At the DFT (r2SCAN) level, YPt4In (F-43m) shows a net magnetization of 0.0 μB/atom.
According to DFT (r2SCAN), orthorhombic Ru7La3 (Pnma) has a net magnetization of 0.0 μB/atom.
According to DFT (r2SCAN), monoclinic Mg3B6C8 (C2/c) has a net magnetization of 0.0 μB/atom.
According to DFT (r2SCAN), orthorhombic Zn2Y (Imma) has a net magnetization of 0.0 μB/atom.
At the DFT (r2SCAN) level, triclinic Sr2Ge2Si (P-1) shows a net magnetization of 0.0 μB/atom.
According to r2SCAN+rVV10, monoclinic Ga2PtSiS6 (C2/c) has a net magnetization of 0.0 μB/atom.
According to r2SCAN+rVV10, triclinic Zn2Ni2CoP2S2 (P1) (remark: the magnetic order is undecided) has a net magnetization of 0.0 μB/atom.
According to DFT (r2SCAN), orthorhombic ZrAgNSe (Pmn2_1) has a net magnetization of 0.0 μB/atom.
At the DFT (r2SCAN) level, tetragonal NbPdO4 (I4/mcm) shows a net magnetization of 0.0 μB/atom.
At the DFT-PBEsol level, tetragonal Al16Fe4Nb3Ti (P4/mmm) (remark: the magnetic order is undecided) shows a net magnetization of 0.2 μB/atom.
According to r2SCAN+rVV10, monoclinic Sn2Tl2S3 (C2/c) has a net magnetization of 0.0 μB/atom.
At the DFT (r2SCAN) level, tetragonal Co2Mg2H (P4/mmm) shows a net magnetization of 0.0 μB/atom.
At the DFT (r2SCAN) level, trigonal InLiNaGe (P-3m1) shows a net magnetization of 0.0 μB/atom.
At the DFT (r2SCAN) level, monoclinic TiCa4As4 (C2/c) shows a net magnetization of 0.0 μB/atom.
According to DFT (r2SCAN), CsK2Sb (Fm-3m) has a net magnetization of 0.0 μB/atom.
At the r2SCAN+U level, BaMnTaO5 (Pbam) shows a net magnetization of 0.0 μB/atom.